When the reaction HfCl4 → HfCl3* + Cl* at a full inhibitor layer of 1,2-ethanedithiol (bound by ethanedithiol + OH* → C2H5S2* + H2O; 3.3 per nm²), less one molecule per cell, on amorphous HfO2 with 6.7 OH per nm² (1.19 nm² cell, gas at 10 Pa) is calculated with transition-state theory on rev-vdW-DF2//r2SCAN+rVV10 (remark: not checked against measurements; from a constrained structure, not a true saddle; one patch of a glass that a learned potential made; the inhibitors move aside, over an unknown barrier; the product can fall back, so it assumes a further step that takes 1 s; the top may be a constrained point on the way into the layer; with estimated vibrations), the log₁₀ of the net reaction rate per surface site (s⁻¹) at 150 °C, side reactions ignored is -3.1, the log₁₀ of the net reaction rate per surface site (s⁻¹) at 250 °C, side reactions ignored is -5.0 and the log₁₀ of the net reaction rate per surface site (s⁻¹) at 350 °C, side reactions ignored is -6.4.
When the reaction [C6H6N]* + Ta(NMe2)5 → NMe2* + [C6H6N]Ta(NMe2)4 (Ta(NMe2)5 = pentakis(dimethylamido)tantalum) at a full inhibitor layer of aniline (bound by aniline → C6H6N* + ½ H2; 5.4 per nm²), less one molecule per cell, on clean (111) surface of copper (1.48 nm² surface unit cell, gas-phase pressure of 10 Pa) is calculated with transition-state theory on optB88-vdW//r2SCAN+rVV10 (remark: not checked against measurements; a surface atom is drawn up, over an unknown barrier; an inhibitor lifts off the surface, over an unknown barrier; from a constrained structure, not a true saddle; the products lie above the transition state; with estimated vibrations), the log₁₀ of the net reaction rate per surface site (s⁻¹) at 150 °C, side reactions ignored is -17.0, the log₁₀ of the net reaction rate per surface site (s⁻¹) at 250 °C, side reactions ignored is -13.3 and the log₁₀ of the net reaction rate per surface site (s⁻¹) at 350 °C, side reactions ignored is -10.8.